First-principles data

A Si atom (bonded to 3 H and N) of intact adsorbed SiH3(NMe2) on Mo(110) with half a monolayer of O adsorbed at three-fold hollows in a (2×1) pattern (coverage 0.89 per nm²) was studied in RPBE ΔSCF on r2SCAN+rVV10 geometries (remark: its lab check passed, but had no case like this; at best metastable, as a reacted form is lower), where its Si 2p3/2 binding energy (referenced to the Fermi level, calibrated to one measured line) equals 100.74 eV.
A surface Si atom (bonded to Cl and 2 Ge, and to O of the adsorbate; 1.7 Å below the adsorbate-free surface's top heavy atom) beside reacted N2O (split into N2 (with no bond to the surface) and O (on Si)) on dimerized (100) surface of Si₀.₅Ge₀.₅ with (2×1) periodicity and one chlorine atom adsorbed on each dimer atom (coverage 0.82 per nm²) was studied in HSE06 ΔSCF on r2SCAN+rVV10 geometries (remark: one random arrangement of the alloy; other products may be lower), where its BE(Si 2p3/2) relative to E_vac of the surface prior to adsorption (single-line experimental calibration) equals 106.99 eV and its Si 2p3/2 relative binding energy (substrate line set to zero) equals 1.55 eV.
A surface Si atom (bonded to 4 Ti and Si, and to C of the adsorbate; level with the adsorbate-free surface's top heavy atom) beside intact adsorbed CF on bare C54-TiSi2(001) (coverage 0.64 per nm²) was studied in RPBE ΔSCF on r2SCAN+rVV10 geometries (remark: its lab check passed, but had no case like this; the thin slab distorts; the surface is metastable, as it has a lower form; at best metastable, as a reacted form is lower), where its Si 2p3/2 binding energy (referenced to the Fermi level, calibrated to one measured line) equals 99.39 eV and its Si 2p3/2 relative binding energy (substrate line set to zero) equals 0.31 eV.
A surface Si atom (bonded to 3 Si, and to Cl of the adsorbate; 1.6 Å below the adsorbate-free surface's top heavy atom) beside reacted ZrCl4 (split into Cl3FZr (with F from the slab, on F) and Cl (on Si)) on fluorine-passivated Si(111) surface with one F per outermost Si atom (coverage 0.87 per nm²) was studied in PBEsol ΔSCF on r2SCAN+rVV10 geometries (remark: its lab check passed, but had no case like this; an idealized termination; other products may be lower), where its BE(Si 2p3/2) relative to E_vac of the surface prior to adsorption (single-line experimental calibration) equals 106.73 eV and its Si 2p3/2 relative binding energy (substrate line set to zero) equals 0.67 eV.
A surface Si atom (bonded to 4 N; 0.2 Å below the adsorbate-free surface's top heavy atom) beside reacted CF4 (split into CF2 (on N) and 2 × F (on Si)) on pristine β-Si₃N₄(0001) (coverage 0.67 per nm²) was studied in PBEsol ΔSCF on r2SCAN+rVV10 geometries (remark: its lab check passed, but had no case like this; the surface is metastable, as it has a lower form; other products may be lower), where its BE(Si 2p3/2) relative to E_vac of the surface prior to adsorption (single-line experimental calibration) equals 107.83 eV and its Si 2p3/2 relative binding energy (substrate line set to zero) equals 1.11 eV.
Within r2SCAN ΔSCF on r2SCAN+rVV10 geometries, a Si atom (bonded to 2 N and 2 C) of intact adsorbed SiMe2(NMe2)2 on clean (101) face of TiO₂ in the anatase structure (coverage 0.86 per nm²) (remark: its lab check passed, but had no case like this) is found to have a BE(Si 2p3/2) relative to E_vac of the surface prior to adsorption (single-line experimental calibration) of 106.97 eV.
Within r2SCAN ΔSCF on r2SCAN+rVV10 geometries, a Si atom (in H2ISi; bonded to 2 H and I, and to N of the surface) of reacted SiH2I2 (split into H2ISi (on Al and N) and I (on Al)) on bare, unpassivated (101̄0) AlN (coverage 1.08 per nm²) (remark: its lab check passed, but had no case like this; other products may be lower) is found to have a BE(Si 2p3/2) relative to E_vac of the surface prior to adsorption (single-line experimental calibration) of 106.36 eV.